First-principles data

At the HISS level, O vacancy close to the Si(001)/HfSiO4 interface (0.9 Å into the amorphous HfSiO4 from interface 1, the upper (001) face of Si against HfSiO4, total charge 0, reaction: Si-Si + H2 → Si-H + H-Si) (remark: one path at one site in one model; not checked against measurements) shows a forward reaction barrier of 1.56 eV, an Ea,rev of 2.41 eV and an energy change of the reaction (products minus reactants) of -0.85 eV. According to r²SCAN, the Si dangling bond with one O and two C back-bonds close to the interface between a SiO2 overlayer and 3C-SiC(001) (0.8 Å into the 3C-SiC from interface 1, total charge +1, reaction: Si-H + H in a bond of the channel → bare Si + H2) (remark: one path at one site in one model; the bonds that change differ from those named; more than one step, with one saddle converged; the same calculation in HSE06 missed its lab check) has a forward reaction barrier of 1.41 eV and an Ea,rev of 1.35 eV. At the RPBE level, a regular Al–O bond near the Al2O3/In-terminated InAs(001) interface (2.4 Å into the amorphous Al2O3 from interface 1, the upper cation-terminated (001) face of InAs against Al2O3, total charge 0, reaction: among the atoms of Al-O + H2, a step that breaks O-Al, O-Al, Al-O, Al-O, Al-O, Al-O and H-H and forms In-H, Al-O, Al-O, O-Al and O-H) (remark: one path at one site in one model; a more direct path may be much lower; HSE06 and r2SCAN have different tops; not checked against measurements) shows a forward reaction barrier of 1.03 eV and an Ea,rev of 0.93 eV. At the HISS level, a regular Si-O bond near the interface of amorphous Y2O3 on amorphous SiO2 (0.7 Å into the amorphous SiO2 from interface 1, total charge 0, reaction: Si-O + H2 → Si-H + H-O) (remark: one path at one site in one model; may include a change elsewhere in the stack; not checked against measurements) shows a forward reaction barrier of 1.47 eV, an Ea,rev of 1.62 eV and an energy change of the reaction (products minus reactants) of -0.15 eV. At the HSE06 level, a Ge dangling bond (backed by two Si and one Ge) near the interface of SiO2 on relaxed Si0.5Ge0.5(001) (1.4 Å into the Si0.5Ge0.5 from interface 1, total charge 0, reaction: Ge• + HF → Ge-F + H) (remark: one path at one site in one model; the released atom ends up bonded, not free; not checked against measurements) shows a forward reaction barrier of 1.80 eV, an Ea,rev of 1.15 eV and an energy change of the reaction (products minus reactants) of 0.65 eV. According to HISS, missing O atom near the interface of an Al2O3 film on GaN(0001) (1.7 Å into the amorphous Al2O3 from interface 2, the N face, (000-1), of GaN against Al2O3, total charge +1, reaction: H in the O vacancy → the vacancy + H on a nearby anion) (remark: one path at one site in one model; an end point may not be fully relaxed; more than one step, with one saddle converged; not checked against measurements) has a forward reaction barrier of 3.09 eV. At the HISS level, a vacant O site near the interface of orthorhombic-phase HfO2(100) on amorphous SiO2 (0.6 Å into the amorphous SiO2 from interface 1, total charge +1, reaction: H in the O vacancy → the vacancy + H on a nearby anion) (remark: one path at one site in one model; not checked against measurements) shows a forward reaction barrier of 2.52 eV, an Ea,rev of 0.52 eV and an energy change of the reaction (products minus reactants) of 2.00 eV. At the HISS level, an In dangling-bond defect (two In–P back bonds, one In–O) in the interfacial region of Al2O3 on In-terminated InP(001) (0.4 Å into the InP from interface 2, the lower cation-terminated (001) face of InP against Al2O3, total charge +1, reaction: In-H + H in a bond of the channel → bare In + H2) (remark: one path at one site in one model; the bonds that change differ from those named; the reactants have a lower arrangement; not checked against measurements) shows a forward reaction barrier of 0.81 eV. According to RPBE, an As DB with three Ga back bonds near the HfO2/(110) GaAs interface (1.2 Å into the GaAs from interface 2, the lower (110) face of GaAs against HfO2, total charge 0, reaction: As• + H2O → As-OH + H) (remark: one path at one site in one model; the released atom ends up bonded, not free; an end point may not be fully relaxed; more than one step, with one saddle converged; the path dips below its start; not checked against measurements) has a forward reaction barrier of 1.90 eV. At the RPBE level, the oxygen vacancy near the interface between amorphous Al2O3 and SnO(001) (7.6 Å into the SnO from interface 1, total charge 0, reaction: the O vacancy + H2 → 2 H on its cations) (remark: one path at one site in one model; not checked against measurements) shows a forward reaction barrier of 0.23 eV, an Ea,rev of 0.85 eV and an energy change of the reaction (products minus reactants) of -0.62 eV. At the RPBE level, an ordinary Si–N bond near the interface between the Si3N4 film and the polar surfaces of Al0.25Ga0.75N (1.1 Å into the amorphous Si3N4 from interface 2, the N face, (000-1), of Al0.25Ga0.75N against Si3N4, total charge 0, reaction: Si-N + HF → Si-F + H-N) (remark: one path at one site in one model; the bonds that change differ from those named; may include a change elsewhere in the stack; not checked against measurements) shows a forward reaction barrier of 3.32 eV, an Ea,rev of 2.96 eV and an energy change of the reaction (products minus reactants) of 0.37 eV. At the HISS level, a threefold-coordinated Si atom with one dangling bond and three Si neighbours, near the interface between HfO2 and Si(001) (0.6 Å into the Si from interface 1, the upper (001) face of Si against HfO2, total charge 0, reaction: Si-H + H′2 → Si-H′ + HH′) (remark: one path at one site in one model; an end point may not be fully relaxed; more than one step, with one saddle converged; the same calculation in HSE06 missed its lab check) shows a forward reaction barrier of 2.45 eV and an Ea,rev of 2.35 eV. According to HISS, V_O defect in the interface region of a-ZrO2 on a-Al2O3 (1.9 Å into the amorphous Al2O3 from interface 1, total charge 0, reaction: the O vacancy + H2 → 2 H on its cations) (remark: one path at one site in one model; not checked against measurements) has a forward reaction barrier of 1.29 eV, an Ea,rev of 2.63 eV and an energy change of the reaction (products minus reactants) of -1.34 eV. According to r²SCAN, a Ga dangling bond (backed by two Sb and one O) near the interface of Al2O3 on Ga-terminated GaSb(001) (0.2 Å into the GaSb from interface 1, the upper cation-terminated (001) face of GaSb against Al2O3, total charge 0, reaction: Ga• + H2O → Ga-OH + H) (remark: one path at one site in one model; more than one step, with one saddle converged; the released atom ends up bonded, not free; the reactants have a lower arrangement; not checked against measurements) has a forward reaction barrier of 0.41 eV. According to HISS, a Si dangling bond (backed by two Si and one Ge, a model of the Pb1 centre) near the interface of SiO2/Si0.75Ge0.25(001) interface with the Si0.75Ge0.25 strained to Si (1.0 Å into the Si0.75Ge0.25 from interface 1, total charge 0, reaction: Si• + H2S → Si-SH + H) (remark: one path at one site in one model; the bonds that change differ from those named; an end point may not be fully relaxed; not checked against measurements) has a forward reaction barrier of 1.67 eV, an Ea,rev of 0.19 eV and an energy change of the reaction (products minus reactants) of 1.48 eV. According to r²SCAN, a regular Zr-O bond near the o-Hf0.5Zr0.5O2(100)/a-SiO2 interface (0.6 Å into the orthorhombic Hf0.5Zr0.5O2 from interface 1, total charge 0, reaction: Zr-O + H2O → Zr-OH + H-O) (remark: one path at one site in one model; a route with other bond changes is lower; not checked against measurements) has a forward reaction barrier of 0.28 eV and an Ea,rev of 0.65 eV. According to HISS, near-interfacial V_O in Si0.75Ge0.25(001)/SiO2/HfO2 (Si0.75Ge0.25 pseudomorphic to Si) (0.7 Å into the amorphous SiO2 from interface 1, the upper (001) face of Si0.75Ge0.25 against SiO2, total charge 0, reaction: Si-Si + H2O → Si-OH + H-Si) (remark: one path at one site in one model; not checked against measurements) has a forward reaction barrier of 0.82 eV, an Ea,rev of 2.42 eV and an energy change of the reaction (products minus reactants) of -1.59 eV. At the r2SCAN+rVV10 level, a pristine Ga-O bond near the interface of non-crystalline SiO2 on β-Ga2O3(-201) (0.0 Å into the β-Ga2O3 from interface 1, total charge 0, reaction: Ga-O + H2O → Ga-OH + H-O) (remark: one path at one site in one model; the bonds that change differ from those named; not checked against measurements) shows a forward reaction barrier of 0.41 eV, an Ea,rev of 0.81 eV and an energy change of the reaction (products minus reactants) of -0.40 eV. According to HISS, a non-defective Ga-O bond near the HfO2-on-GaN(0001) interface (0.0 Å into the GaN from interface 1, the Ga face, (0001), of GaN against HfO2, total charge 0, reaction: among the atoms of Ga-O + H2, a step that breaks O-Hf, O-Hf, Hf-O, Hf-O, Hf-H, Hf-O, O-Hf and H-H and forms O-H, O-Hf, Hf-O, O-Hf, Hf-O, Hf-O, Hf-H and Hf-O) (remark: one path at one site in one model; a more direct path may be much lower; may include a change elsewhere in the stack; the top is that of the reactants' approach, before the bond breaks; not checked against measurements) has a forward reaction barrier of 0.08 eV and an Ea,rev of 0.26 eV. According to HISS, a near-interface V_O at Si(001)/SiO2, interface model 3 (5.7 Å into the amorphous SiO2 from interface 1, total charge 0, reaction: Si-Si + H2O → Si-OH + H-Si) (remark: one path at one site in one model; not checked against measurements) has a forward reaction barrier of 1.13 eV, an Ea,rev of 3.39 eV and an energy change of the reaction (products minus reactants) of -2.26 eV. At the r²SCAN level, an ordinary Ga–O bond near the interface between the SiO2 film and the polar surfaces of GaN (0.0 Å into the GaN from interface 1, the Ga face, (0001), of GaN against SiO2, total charge 0, reaction: Ga-O + H2O → Ga-OH + H-O) (remark: one path at one site in one model; not checked against measurements) shows a forward reaction barrier of 0.13 eV. According to HISS, an O vacancy near the interface of amorphous Al2O3 on monolayer WSe2 (5.8 Å into the amorphous Al2O3 from interface 1, total charge +1, reaction: H in the O vacancy → the vacancy + H on a nearby anion) (remark: one path at one site in one model; not checked against measurements) has a forward reaction barrier of 3.01 eV, an Ea,rev of 0.16 eV and an energy change of the reaction (products minus reactants) of 2.85 eV. According to r²SCAN, a near-interface As dangling bond in Al2O3/In0.5Ga0.5As(110) with two As-Ga back bonds and one As-In back bond (1.1 Å into the In0.5Ga0.5As from interface 2, the lower (110) face of In0.5Ga0.5As against Al2O3, total charge -1, reaction: As-H + H in a bond of the channel → bare As + H2) (remark: one path at one site in one model; the reactants have a lower arrangement; not checked against measurements) has a forward reaction barrier of 0.46 eV. According to HSE06, V_O defect in the interface region of a-La2O3 on a-SiO2 (6.1 Å into the amorphous La2O3 from interface 1, total charge +2, reaction: H in the O vacancy + H on a nearby anion → the vacancy + H2) (remark: one path at one site in one model; not checked against measurements) has a forward reaction barrier of 1.20 eV.